DFT results

electron-impact ion-pair formation from gas-phase ZrF₄(OH₂) giving ZrF₃(OH₂)⁺ and F⁻; r²SCAN-D4//ωB97X-D3(BJ) (remark: not checked against measurements); thermochemical threshold energy at 0 K: 9.68 eV
gas-phase electron–TaF₄Cl collision process yielding the TaF₃Cl⁺ fragment ion, a neutral F atom and 2 free electrons; B2GP-PLYP-D3(BJ)//ωB97X-D3(BJ) (remark: not checked against measurements); thermochemical threshold energy at 0 K: 13.35 eV
Co⁺ + O₂CH + 2e⁻ product channel in the electron ionization of gas-phase Co(O₂CH); r²SCAN-D4//ωB97X-D3(BJ) (remark: not checked against measurements); thermochemical threshold energy at 0 K: 11.65 eV
gas-phase dissociative electron attachment e⁻ + SnMe3(OAc) → SnMe3⁻ + OAc; B2GP-PLYP-D3(BJ)//ωB97X-D3(BJ) (remark: not checked against measurements); thermochemical threshold energy at 0 K: 2.59 eV